Simulation summary

| compound | symmetry | method | remark | result |
|---|---|---|---|---|
| NaCdBi (001) | P4/nmm, No. 129 | r2SCAN+rVV10 | - | surface energy 0.26 J/m2 |
| Cu2MoO3 | C2/m | DFT (r2SCAN) | the magnetic order is undecided | net moment 0.17 μB/atom |
| HgThSe4 | P-1, No. 2 | r2SCAN+rVV10 | - | volume 28.3 Å³/atom |
| Rb2W2O3(O2)4·3H2O | P-1, No. 2 | hybrid DFT (HSE06) | - | calculated band gap 4.83 eV |